First-principles data

formula & space group & system & theory & remark & ΔEf [eV] \\
\hline
Y2Sc4InN7 & C2/m & neutral Y-on-Sc antisite defect (site 2 of 2), 42-atom cell, from the pure elements & HSE06 & doubtful: it includes the strain energy of another functional's geometry & 0.56 \\
TaW5Mo3 & P-1 & neutral W-on-Mo antisite defect (site 4 of 4), 36-atom cell, from the pure elements & PET-OMAD-S (machine-learned potential) & - & 0.03 \\
CuSn2GaO4 & C2/m & neutral Cu-on-Sn antisite, 32-atom cell, from the pure elements & r2SCAN & - & 1.69 \\
Sc3Al3N2O6 & C2/m & neutral Sc monovacancy (6-fold site), 28-atom cell, from the pure elements & PET-OMat-S (machine-learned potential) & - & 9.37 \\
Hf2ZrCo4Si4 & Immm & neutral Si-on-Co antisite defect, 33-atom cell, from the pure elements & HSE06 & doubtful: it includes the strain energy of another functional's geometry & -0.22 \\
ScNi2P2 & I4/mmm & neutral Ni vacancy, 25-atom cell, from the pure elements & HSE06 & doubtful: it includes the strain energy of another functional's geometry & 0.92 \\
ZnGaBi & F-43m & neutral Ga monovacancy, 24-atom cell, from the pure elements & PET-OMat-S (machine-learned potential) & - & 0.09 \\
Ca3Mg3In8 & C2/m & neutral O interstitial, 28-atom cell, from the pure elements & GAM & doubtful: it includes the strain energy of another functional's geometry & -3.35 \\